Calculations on CaScB4 in P6/mmm with r2SCAN meta-GGA yield a heat of formation of -0.57 eV atom⁻¹. Calculations on BeP in C2/m with r2SCAN + SOC yield a VB spin splitting of 0.00 meV, a valence-band spin-splitting coefficient α of 0.00 eV Å, a conduction-band spin splitting of 0.00 meV and a conduction-band spin-splitting coefficient α of 0.00 eV Å. With r2SCAN meta-GGA, we obtain for V$_3$Fe$_2$Pt$_3$ in Immm a worst-axis resistivity scaling figure of merit ρ$_0$ × λ of 25.1 ×10⁻¹⁶ Ω m² and a current spin polarisation P of 34 %. Calculations on RbGeVTe$_3$ in P2$_1$/m with r2SCAN+rVV10 shifted to the HSE06 gap yield a refractive index n along [010] at λ = 589 nm of 2.92, a n (λ = 589 nm, E at 35° to a) of 3.19 and a principal index of refraction at λ = 589 nm with vibration direction 12° from c of 3.69.